First-principles data

[HSE06 on r²SCAN+rVV10 geometries] zb-GaN:Sr,Ti with Sr on 16.7% and Ti on 16.7% of cation sites, zero pressure, one Ga32Sr8Ti8N48 SQS (remark: this method missed its lab check): computed VBM–CBM gap (counting any defect levels) = 2.67 eV
[r2SCAN meta-GGA] wurtzite ZnS doped with 50% Cd on the cation sites, zero pressure, one Zn24Cd24S48 SQS (remark: the same calculation in HSE06 missed its lab check): computed VBM–CBM gap (counting any defect levels) = 2.04 eV
[HSE06 on r²SCAN+rVV10 geometries] wurtzite AlN with Zn on 8.33% of the cation sites and Hf on 8.33% of the cation sites, (0001) film at +2% biaxial strain, one quasi-random Al40Zn4Hf4N48 cell, lowest unconstrained path found for polarization reversal in 48 formula units: computed VBM–CBM gap (at the transition state) = 3.64 eV
[DFT (PBEsol)] (Na, F) co-substituted perovskite BaTiO3 (1 Na on Ba sites and 1 F on O sites per 8 formula units), minimum-energy configuration among those examined, symmetry P1, at zero applied stress (remark: not checked against measurements; functionals give different space groups): computed VBM–CBM gap = 2.05 eV
[HSE06 on r²SCAN+rVV10 geometries] rhombohedrally stacked bilayer WSi2N4 (AbBcBbA–BcCaCcB), layers pressed together at 2 GPa, registry given from bottom to top, anions as capital letters (remark: not checked against measurements): computed VBM–CBM gap = 2.50 eV
[DFT (PBEsol)] Gd-doped tetragonal (P42/nmc) HfO2 with Gd on 12.5% of cation sites and compensating vacancies on 3.12% of O sites, film constrained in plane to the (111) net of the polar phase, biaxially strained by -2%, own lowest-energy orientation, alloy modeled by one Hf28Gd4O62 SQS (remark: not checked against measurements; the tetragonal cell is distorted, and is tetragonal only on average; 4f levels left out): computed VBM–CBM gap (counting any defect levels) = 4.28 eV
[HSE06 on r²SCAN+rVV10 geometries] wurtzite ZnO with Co on 16.7% of the cation sites, stress-free, one quasi-random Zn40Co8O48 cell (remark: this method missed its lab check; a structure has almost no gap, so the k-mesh may be too coarse): computed VBM–CBM gap (counting any defect levels) = 1.93 eV
[r²SCAN+rVV10] Sn-doped polar orthorhombic Hf0.5Zr0.5O2 (Pca2₁) with Sn on 6.25% of cation sites, film constrained in plane to the (111) net of the polar phase, biaxially strained by -2%, own lowest-energy orientation, alloy modeled by one Hf15Zr15Sn2O64 SQS (remark: not checked against measurements): computed VBM–CBM gap (counting any defect levels) = 4.42 eV